Computed values

TbMgNi4H4 [Pmn21, #31] (element: Ni) was studied in r2SCAN, initial state alone, where its mean Ni 2p3/2 core-electron binding energy (CEBE) neglecting final-state effects equals 852.72 eV and its site-to-site spread (max − min) of Ni 2p3/2 binding energies in the initial-state approximation equals 0.30 eV. La3NiN [Cmcm, #63] (element: Ni) was studied in r2SCAN, initial state alone, where its mean Ni 2p3/2 core-electron binding energy (CEBE) neglecting final-state effects equals 852.34 eV and its site-to-site spread (max − min) of Ni 2p3/2 binding energies in the initial-state approximation equals 0.00 eV.